According to LAK on r2SCAN geometries, a Zn atom (neighbours O at 1.94, 1.97 and 2.10 Å; nearest metal Ga at 2.76 Å; 4.22 Å from the defect) at an O vacancy holding one H (charge 0; as H on metal; the missing O was bonded to 3 In; nearest metals In at 2.2 Å, In at 2.3 Å, In at 2.4 Å, Zn at 3.2 Å and In at 3.7 Å) in low-density amorphous InGaZnO4 (4.75 g/cm³) (remark: not checked against measurements; a learned potential made the glass; it may ionize in a larger cell; the isotropic part lacks core polarization; this form is never the stable one in HSE06) has an isotropic ⁶⁷Zn hyperfine coupling constant of 502 MHz, a ⁶⁷Zn hyperfine principal value (smallest in magnitude) of 489 MHz, a ⁶⁷Zn hyperfine tensor eigenvalue of second-largest magnitude of 491 MHz and a largest-magnitude principal value of the ⁶⁷Zn hyperfine tensor of 524 MHz.